Computed values

| Formula | Symmetry | Method | n(Ir 5d) per atom summed over filled states | Occupied Ir 5d band centre relative to E$_{F}$ [eV] | n(Si 3p) per atom summed over filled states | Occupied Si 3p band centre relative to E$_{F}$ [eV] |
|---|---|---|---|---|---|---|
| Ir$_{3}$Sr$_{3}$Si$_{2}$ | Pnma | r2SCAN meta-GGA | 8.5 | -2.30 | 3.0 | -3.53 |